{"formula": "Y2H2ClI3", "sg": "P3m1, trigonal", "xc": "r2SCAN+D3(BJ)", "lattice constant a [Å]": 3.929, "lattice constant c [Å]": 14.86}